First-principles data

CdMg₂S₅Zn₂ (#119), +3% biaxial strain parallel to (001) by r²SCAN => theoretical band gap 2.67 eV
ordered In₁.₅Al₀.₅Se₃ (#146), +0.75% biaxial strain parallel to (0001) by HSE => theoretical band gap 0.41 eV
Pb₄SSe₂Te (#65) by r²SCAN-L (remark: doubtful: the cell and its end members may not have kept one structure) => energy of mixing from Pb4Se3Te and Pb4S3Te in the Cmmm structure -7.699 meV/atom
Nb2Ge (P4/nmm) by r²SCAN+rVV10 => formation energy -0.45 eV per atom
Sc4Ti2MgZnN2 (I4/mmm) by PBEsol+DMFT => largest lasting moment of a d shell in the paramagnet 0.215 μB, largest instantaneous moment of a d shell 1.633 μB, mass enhancement of the quasiparticles 1.161
At₃CaRb (#194) by PET-MAD-S 1.6 (machine-learned potential) (remark: without LO-TO splitting) => highest zone-center phonon frequency 224 cm⁻¹
BiP₄S₄Sb₃ (#1) by optB88-vdW (remark: doubtful: the reference from which the result counts may be unsound) => energy of mixing from SbPS and BiPS in the P1 structure 0.834 meV/atom
AlB₃P₂Sb₂ (#156) by HISS => volume 16.7 Å³ per atom
GeMgN₂ (#166), +1% uniaxial strain parallel to [11-20] by GGA-PBEsol => lattice constant a 2.965 Å, lattice constant c 14.90 Å, density 5.453 g/cm³, mean distance to the nearest neighbour 2.068 Å, shortest distance from Ge to its first shell of neighbours 2.028 Å, longest distance from Ge to its first shell of neighbours 2.053 Å [experiment: unstrained GeMgN2 (Pna21): density = 4.41 g/cm³ (X-ray density, X-ray powder diffraction)]
CdMgTe₃Zn (#9) by PBEsol+U (remark: doubtful: it includes the strain energy of another functional's geometry) => energy of mixing from CdZn2Te3 and CdMg2Te3 in the Cc structure 4.587 meV/atom
NbCrCo (Imma), at 6 GPa by r²SCAN+rVV10 => volume 12.6 Å³ per atom
BaCuZnAs2 (I-4m2) by GGA-PBEsol => formation energy -0.58 eV per atom
Ga₃InP₃Sb (#160) by GFN1-xTB (tight binding) => lowest optical phonon at the zone centre (negative if imaginary) 32.98 cm⁻¹
ScTlGeF6 (P312) by r²SCAN (remark: doubtful) => mean electron effective mass 2.03 electron masses
D022 Pt₃V, -0.75% uniaxial strain parallel to [110] by HSE => density of states within about 0.2 eV of the Fermi level 0.585 states/eV per atom, spin polarisation near the Fermi level 55.22 %, largest spin moment on one atom 1.886 μB, energy relative to the unstrained cell 0.851 meV/atom, uniaxial stress, positive in tension -2.582 GPa [experiment: unstrained Pt3V (phase not stated): ordered moment = 1 μB (for V, 1.7 K, atomically ordered)]
Ca₂O₅Sc₂ (#123) by B3LYP => theoretical band gap 4.19 eV